Simulation summary

- ordered Hg<sub>0.375</sub>Zn<sub>0.625</sub>S<sub>0.625</sub>Se<sub>0.375</sub> (P3m1): r2SCAN+rVV10 formation enthalpy -0.65 eV per atom